DFT results

compound & symmetry & method & result \\
\hline
Na₅MgSnSb & P6̄m2 & r2SCAN+rVV10 & mass density 2.83 g/cm^3; decomposition energy ΔEd (compound minus competing phases) 10 meV/atom; atomization energy per atom 2.13 eV atom⁻¹ \\
Ba₃CN₃ & P6₃/m & r2SCAN+rVV10 & mass density 5.21 g/cm^3; atomization energy per atom 4.81 eV atom⁻¹; D(EF) 0.13 per eV per atom \\
BaCuSbSe₃ & Ama2 & DFT-r2SCAN & mass density 5.87 g/cm^3; decomposition energy ΔEd (compound minus competing phases) 38 meV/atom; atomization energy per atom 3.64 eV atom⁻¹ \\
LuMn₂Al & I4/mmm & DFT-r2SCAN & mass density 7.45 g/cm^3; atomization energy per atom 3.75 eV atom⁻¹; D(EF) 0.638 per eV per atom \\